{"compound": "monoclinic KLiInCl₅", "space_group": "C2/c", "method": "r²SCAN+rVV10", "nearest neighbours (Li–Cl) [Å]": 2.32, "nearest neighbours (In–Cl) [Å]": 2.51, "nearest neighbours (K–Cl) [Å]": 3.05}
{"compound": "monoclinic Fe₃Pt₆Cu", "space_group": "P2₁/m", "method": "DFT-r2SCAN", "nearest neighbours (Fe–Pt) [Å]": 2.61, "nearest neighbours (Pt–Pt) [Å]": 2.69, "nearest neighbours (Cu–Cu) [Å]": 2.71}
{"compound": "orthorhombic CaCuScS₃", "space_group": "Pnma", "method": "DFT-r2SCAN", "nearest neighbours (Cu–S) [Å]": 2.25, "nearest neighbours (Sc–S) [Å]": 2.52, "nearest neighbours (Ca–S) [Å]": 2.84}
{"compound": "orthorhombic Ca₇Pt₂Au₂", "space_group": "Imm2", "method": "DFT-r2SCAN", "nearest neighbours (Ca–Pt) [Å]": 2.91, "nearest neighbours (Ca–Au) [Å]": 3.03}